Computed values

At the r2SCAN+rVV10 level, monoclinic Nb₂CrS₆ (C2/m, no. 12) shows a magnitude of the Nb quadrupole coupling constant of 47.3 MHz and a highest NQR transition frequency for Nb of 7.84 MHz.
According to r2SCAN+rVV10, rhombohedral Cd₄KSbP₂ (R-3m, no. 166) has a magnitude of the Sb quadrupole coupling constant of 63.0 MHz, a highest NQR transition frequency for Sb of 18.9 MHz, a main component V_zz of the EFG tensor at P of -0.45 ×10²¹ V/m² and an EFG asymmetry parameter η at the P site of 0.00.
At the r2SCAN meta-GGA level, tetragonal AuCuNi₂N (P4/mmm, no. 123) shows a magnitude of the Cu quadrupole coupling constant of 10.5 MHz, a highest NQR transition frequency for Cu of 5.23 MHz, a main component V_zz of the EFG tensor at N of 2.57 ×10²¹ V/m², an EFG asymmetry parameter η at the N site of 0.00, a magnitude of the N quadrupole coupling constant of 1.27 MHz and a highest NQR transition frequency for N of 0.954 MHz.
According to r2SCAN meta-GGA, tetragonal GaIr₂LaGe (P4/nmm, no. 129) has a magnitude of the Ga quadrupole coupling constant of 12.1 MHz, a highest NQR transition frequency for Ga of 6.07 MHz, a main component V_zz of the EFG tensor at Ge of -4.24 ×10²¹ V/m², an EFG asymmetry parameter η at the Ge site of 0.00, a magnitude of the Ge quadrupole coupling constant of 20.1 MHz and a highest NQR transition frequency for Ge of 3.35 MHz.
According to r2SCAN+rVV10, tetragonal HgLiRbS₂ (I-4m2, no. 119) has a magnitude of the Li quadrupole coupling constant of 0.040 MHz, a highest NQR transition frequency for Li of 0.020 MHz, a main component V_zz of the EFG tensor at S of -9.09 ×10²¹ V/m², an EFG asymmetry parameter η at the S site of 0.82, a magnitude of the S quadrupole coupling constant of 15.2 MHz and a highest NQR transition frequency for S of 8.44 MHz.
At the r2SCAN+U level, NaMnO2 (Pmmn) shows a magnitude of the Mn quadrupole coupling constant of 22.9 MHz and a highest NQR transition frequency for Mn of 6.37 MHz.
At the r2SCAN meta-GGA level, hexagonal Y₅Ge₃O (P6₃/mcm, no. 193) shows a magnitude of the O quadrupole coupling constant of 0.592 MHz and a highest NQR transition frequency for O of 0.178 MHz.
At the r2SCAN+U level, triclinic Lu₂CoS₂O₁₄Te₂ (P-1, no. 2) shows a magnitude of the S quadrupole coupling constant of 1.21 MHz and a highest NQR transition frequency for S of 0.689 MHz.
At the r2SCAN meta-GGA level, orthorhombic CoZrHf (Fddd, no. 70) shows a magnitude of the Zr quadrupole coupling constant of 31.0 MHz, a highest NQR transition frequency for Zr of 8.56 MHz, a main component V_zz of the EFG tensor at Co of -3.41 ×10²¹ V/m², an EFG asymmetry parameter η at the Co site of 0.53, a magnitude of the Co quadrupole coupling constant of 34.6 MHz and a highest NQR transition frequency for Co of 7.21 MHz.
At the r2SCAN meta-GGA level, tetragonal Ga₆ZnHf (P4/mmm, no. 123) shows a magnitude of the Zn quadrupole coupling constant of 8.01 MHz and a highest NQR transition frequency for Zn of 2.40 MHz.
According to r2SCAN meta-GGA, Sr2ScTaS6 (P21/c) has a magnitude of the Sc quadrupole coupling constant of 4.08 MHz, a highest NQR transition frequency for Sc of 0.858 MHz, a main component V_zz of the EFG tensor at Ta of 4.94 ×10²¹ V/m², an EFG asymmetry parameter η at the Ta site of 0.34, a magnitude of the Ta quadrupole coupling constant of 379 MHz and a highest NQR transition frequency for Ta of 80.3 MHz.
At the r2SCAN meta-GGA level, ZrPt8Al2 (Immm) shows a magnitude of the Al quadrupole coupling constant of 5.69 MHz and a highest NQR transition frequency for Al of 1.54 MHz.
At the r2SCAN meta-GGA level, trigonal Al₂Pt₂MgSr (P-3m1, no. 164) shows a magnitude of the Mg quadrupole coupling constant of 4.57 MHz, a highest NQR transition frequency for Mg of 1.37 MHz, a main component V_zz of the EFG tensor at Al of 2.36 ×10²¹ V/m², an EFG asymmetry parameter η at the Al site of 0.00, a magnitude of the Al quadrupole coupling constant of 8.35 MHz and a highest NQR transition frequency for Al of 2.51 MHz.
According to r2SCAN+U, trigonal Mn₂SrO₆ (P-31m, no. 162) has a magnitude of the Mn quadrupole coupling constant of 22.1 MHz, a highest NQR transition frequency for Mn of 6.62 MHz, a main component V_zz of the EFG tensor at O of -4.65 ×10²¹ V/m², an EFG asymmetry parameter η at the O site of 0.35, a magnitude of the O quadrupole coupling constant of 2.88 MHz and a highest NQR transition frequency for O of 0.844 MHz.
According to r2SCAN+rVV10, monoclinic HgNaKI₄ (P2₁/m, no. 11) has a magnitude of the Na quadrupole coupling constant of 1.31 MHz and a highest NQR transition frequency for Na of 0.666 MHz.
At the r2SCAN meta-GGA level, CaRuRhP2 (I-4m2) shows a magnitude of the Ru quadrupole coupling constant of 25.6 MHz, a highest NQR transition frequency for Ru of 7.67 MHz, a main component V_zz of the EFG tensor at Rh of -1.30 ×10²¹ V/m², an EFG asymmetry parameter η at the Rh site of 0.00, a main component V_zz of the EFG tensor at P of 3.77 ×10²¹ V/m² and an EFG asymmetry parameter η at the P site of 0.43.
At the r2SCAN meta-GGA level, orthorhombic Pd₄ZrHf₂Si₄ (Immm, no. 71) shows a magnitude of the Zr quadrupole coupling constant of 16.7 MHz, a highest NQR transition frequency for Zr of 4.63 MHz, a main component V_zz of the EFG tensor at Pd of -2.71 ×10²¹ V/m², an EFG asymmetry parameter η at the Pd site of 0.27, a magnitude of the Pd quadrupole coupling constant of 43.3 MHz and a highest NQR transition frequency for Pd of 12.8 MHz.
At the r2SCAN+rVV10 level, trigonal Ga₂InCsCl₈ (P-3, no. 147) shows a magnitude of the In quadrupole coupling constant of 50.8 MHz, a highest NQR transition frequency for In of 8.47 MHz, a main component V_zz of the EFG tensor at Ga of -0.22 ×10²¹ V/m², an EFG asymmetry parameter η at the Ga site of 0.00, a magnitude of the Ga quadrupole coupling constant of 0.902 MHz and a highest NQR transition frequency for Ga of 0.451 MHz.
At the r2SCAN meta-GGA level, LaHfFe10 (Pmmm) shows a magnitude of the Hf quadrupole coupling constant of 1998 MHz and a highest NQR transition frequency for Hf of 427 MHz.
At the r2SCAN meta-GGA level, orthorhombic NiMoSi (Pnma, no. 62) shows a magnitude of the Ni quadrupole coupling constant of 3.66 MHz, a highest NQR transition frequency for Ni of 2.07 MHz, a main component V_zz of the EFG tensor at Si of 1.14 ×10²¹ V/m² and an EFG asymmetry parameter η at the Si site of 0.37.
According to r2SCAN+U, orthorhombic NpSc₂MnO₈ (Cmmm, no. 65) has a magnitude of the Sc quadrupole coupling constant of 13.6 MHz and a highest NQR transition frequency for Sc of 2.75 MHz.
According to r2SCAN+rVV10, monoclinic Bi₂Sr₆AsSe (P2₁/c, no. 14) has a magnitude of the As quadrupole coupling constant of 39.2 MHz, a highest NQR transition frequency for As of 22.0 MHz, a main component V_zz of the EFG tensor at Se of -4.55 ×10²¹ V/m² and an EFG asymmetry parameter η at the Se site of 0.83.
According to r2SCAN+rVV10, BaZrAs2 (R-3m) has a magnitude of the Zr quadrupole coupling constant of 6.55 MHz, a highest NQR transition frequency for Zr of 1.97 MHz, a main component V_zz of the EFG tensor at As of -1.20 ×10²¹ V/m², an EFG asymmetry parameter η at the As site of 0.00, a magnitude of the As quadrupole coupling constant of 9.06 MHz and a highest NQR transition frequency for As of 4.53 MHz.
According to r2SCAN meta-GGA, LuCuIn (P-62m) has a magnitude of the In quadrupole coupling constant of 127 MHz and a highest NQR transition frequency for In of 21.1 MHz.
According to r2SCAN+rVV10, orthorhombic HfRb₂S₃ (Cmcm, no. 63) has a magnitude of the Hf quadrupole coupling constant of 720 MHz and a highest NQR transition frequency for Hf of 147 MHz.
At the r2SCAN meta-GGA level, Pd8B2As (C2/m) shows a magnitude of the As quadrupole coupling constant of 24.2 MHz and a highest NQR transition frequency for As of 12.5 MHz.
At the r2SCAN meta-GGA level, Ta2NiRu (I4/mmm) shows a magnitude of the Ni quadrupole coupling constant of 2.78 MHz, a highest NQR transition frequency for Ni of 1.39 MHz, a main component V_zz of the EFG tensor at Ru of -0.55 ×10²¹ V/m², an EFG asymmetry parameter η at the Ru site of 0.00, a magnitude of the Ru quadrupole coupling constant of 6.14 MHz and a highest NQR transition frequency for Ru of 1.84 MHz.
At the r2SCAN meta-GGA level, tetragonal ZrKRb₂OF₅ (I4mm, no. 107) shows a magnitude of the K quadrupole coupling constant of 1.38 MHz, a highest NQR transition frequency for K of 0.689 MHz, a main component V_zz of the EFG tensor at Zr of -10.2 ×10²¹ V/m², an EFG asymmetry parameter η at the Zr site of 0.00, a magnitude of the Zr quadrupole coupling constant of 43.5 MHz and a highest NQR transition frequency for Zr of 13.1 MHz.
According to r2SCAN meta-GGA, tetragonal IrHf₂B₂ (P4/mbm, no. 127) has a magnitude of the B quadrupole coupling constant of 0.394 MHz and a highest NQR transition frequency for B of 0.215 MHz.
At the r2SCAN meta-GGA level, monoclinic Ru₂La₂B₂C (C2/m, no. 12) shows a magnitude of the Ru quadrupole coupling constant of 55.6 MHz, a highest NQR transition frequency for Ru of 14.9 MHz, a main component V_zz of the EFG tensor at B of -1.05 ×10²¹ V/m², an EFG asymmetry parameter η at the B site of 0.82, a magnitude of the B quadrupole coupling constant of 1.03 MHz and a highest NQR transition frequency for B of 0.572 MHz.
At the r2SCAN+U+rVV10 level, trigonal MnDyCsCl₆ (P312, no. 149) shows a magnitude of the Mn quadrupole coupling constant of 2.94 MHz, a highest NQR transition frequency for Mn of 0.883 MHz, a main component V_zz of the EFG tensor at Cl of -4.37 ×10²¹ V/m², an EFG asymmetry parameter η at the Cl site of 0.64, a magnitude of the Cl quadrupole coupling constant of 8.63 MHz and a highest NQR transition frequency for Cl of 4.60 MHz.
At the r2SCAN+rVV10 level, monoclinic ScLaNa₂Te₄ (P2/m, no. 10) shows a magnitude of the Sc quadrupole coupling constant of 2.49 MHz and a highest NQR transition frequency for Sc of 0.486 MHz.